compound; space group; case; theory; result
MgSiO3; C2/m; +2.25% uniaxial strain along [010]; SevenNet-0 (machine-learned potential); minimum optical phonon frequency ω_min at the Γ point (imaginary modes negative) 141.7 cm^-1
trigonal ordered Sn0.25Si0.25Ge0.5; P3m1; under uniaxial strain of -2.4% in the [11-20] direction; GFN1-xTB (tight binding); atomic volume 25.3 Å³ per atom